DFT results

| Formula | Space group | System | Method | Remark | Principal ²⁷Al hyperfine coupling of smallest magnitude [MHz] | Intermediate-magnitude principal value of the ²⁷Al hyperfine tensor [MHz] | Largest-magnitude principal value of the ²⁷Al hyperfine tensor [MHz] |
|---|---|---|---|---|---|---|---|
| sapphire (aluminum oxide) | - | defect pair of a carbon-for-oxygen substitution and a carbon-for-oxygen substitution, charge +1, spin 1/2, about C1 symmetry, nucleus: Al with 5 O at 1.83 to 2.06 Å and 1 C at 2.09 Å, 2.09 Å from the atom with the most spin | HSE06 | the isotropic part lacks core polarization | 124 | 124 | 157 |
| wurtzite AlN | P63mc | Ca on Al's site next to Sc on Al's site, charge +1, spin 1, about Cs symmetry, nucleus: Al with 4 N at 1.86 to 1.90 Å, 1.9 Å from the atom with the most spin, mean of 2 alike | HSE06 | the isotropic part lacks core polarization | -11.7 | -13.0 | -13.2 |